Q: What does DFT (PBE) give for B1 ZnO?
A: The total energy with respect to the P42/mnm structure is 126.5 meV per atom.